First-principles data

ScTi2Ga4 (I4/mmm) by r²SCAN -> net magnetic moment μ 0.00 μB/atom